{"compound": "SbCl3F2", "space_group": "I-4", "method": "r²SCAN+D4, without spin-orbit coupling, averaged at 300 K", "remark": "or more", "mean hole effective mass mh* [m_0]": 50.00}
{"compound": "DyAgTe2", "space_group": "P-421m", "method": "r²SCAN, averaged at 300 K, over all directions", "mean hole effective mass mh* [m_0]": 0.47}
{"compound": "Lu2O2S", "space_group": "P-3m1", "method": "r²SCAN, averaged at 300 K, over all directions", "mean hole effective mass mh* [m_0]": 0.98}
{"compound": "KTlGeS3", "space_group": "C2/m", "method": "r²SCAN+rVV10, averaged at 300 K", "mean hole effective mass mh* [m_0]": 1.12}
{"compound": "ScAl3N4", "space_group": "Cm", "method": "r²SCAN, averaged at 300 K, over all directions", "mean hole effective mass mh* [m_0]": 3.99}
{"compound": "SrLu2S4", "space_group": "Pnma", "method": "r²SCAN+rVV10, averaged at 300 K", "mean hole effective mass mh* [m_0]": 0.85}
{"compound": "Bi3B5O12", "space_group": "Pnma", "method": "r²SCAN, averaged at 300 K, over all directions", "mean hole effective mass mh* [m_0]": 3.16}
{"compound": "MgAl2GeN4", "space_group": "Pmn2_1", "method": "r²SCAN, averaged at 300 K, over all directions", "mean hole effective mass mh* [m_0]": 1.17}
{"compound": "PbBi2Se4", "space_group": "R-3m", "method": "r²SCAN+rVV10, without spin-orbit coupling, averaged at 300 K, over all directions", "mean hole effective mass mh* [m_0]": 0.38}
{"compound": "AuAsS", "space_group": "Pca2_1", "method": "r²SCAN+rVV10, averaged at 300 K", "mean hole effective mass mh* [m_0]": 0.55}
{"compound": "Ba(N3)Cl", "space_group": "P21/m", "method": "r²SCAN, averaged at 300 K, over all directions", "mean hole effective mass mh* [m_0]": 7.88}
{"compound": "BaTe3", "space_group": "P-42_1m", "method": "r²SCAN, without spin-orbit coupling, averaged at 300 K, over all directions", "mean hole effective mass mh* [m_0]": 1.603}
{"compound": "WAs14O24", "space_group": "P1", "method": "a calculation of effective masses (r²SCAN on HSE06's structure, without spin-orbit coupling)", "remark": "or more", "mean hole effective mass mh* [m_0]": 50.00, "hole effective mass in the lightest direction [m_0]": 50.00, "hole effective mass in the heaviest direction [m_0]": 50}
{"compound": "CuGa2AsTe2", "space_group": "I-4m2", "method": "r²SCAN+rVV10, without spin-orbit coupling, averaged at 300 K, over all directions", "mean hole effective mass mh* [m_0]": 0.36}
{"compound": "Ba2TiOF6", "space_group": "Cc", "method": "r²SCAN+U+rVV10, without spin-orbit coupling, averaged at 300 K, over all directions", "mean hole effective mass mh* [m_0]": 2.88}
{"compound": "SnO2", "space_group": "P-3m1", "method": "r²SCAN+rVV10, averaged at 300 K", "mean hole effective mass mh* [m_0]": 3.09}
{"compound": "Cu3TaTe2Se2", "space_group": "Cmm2", "method": "a calculation of effective masses (r²SCAN on HSE06's structure, without spin-orbit coupling)", "mean hole effective mass mh* [m_0]": 0.59, "hole effective mass in the lightest direction [m_0]": 0.45, "hole effective mass in the heaviest direction [m_0]": 0.88, "hole density-of-states effective mass [m_0]": 0.59, "splitting between the top two valence bands at the VBM [eV]": 0.08, "minimum energy spacing between the highest and second-highest valence bands near the band edge [eV]": 0.00}
{"compound": "Mg3Hg2Se5", "space_group": "I-4m2", "method": "r²SCAN+rVV10, averaged at 300 K", "mean hole effective mass mh* [m_0]": 0.87}
{"compound": "β-ZrMo2O8", "method": "r²SCAN+rVV10, averaged at 300 K", "mean hole effective mass mh* [m_0]": 3.47}
{"compound": "orthorhombic CaHfO3", "method": "r²SCAN, averaged at 300 K, over all directions", "mean hole effective mass mh* [m_0]": 1.48}
{"compound": "Mg2Ge3O8", "space_group": "P4_332", "method": "r²SCAN, without spin-orbit coupling, averaged at 300 K, over all directions", "mean hole effective mass mh* [m_0]": 22.42}
{"compound": "wurtzite CdS", "space_group": "P63mc", "experiment": "hole mass = 0.8 m_e (wurtzite)", "method": "r²SCAN, without spin-orbit coupling, averaged at 300 K, over all directions", "mean hole effective mass mh* [m_0]": 1.24}
{"compound": "wolframite-type InNbO4", "method": "r²SCAN, averaged at 300 K, over all directions", "mean hole effective mass mh* [m_0]": 2.66}
{"compound": "cubic SrSnO3", "space_group": "Pm-3m", "method": "r²SCAN, averaged at 300 K, over all directions", "mean hole effective mass mh* [m_0]": 1.88}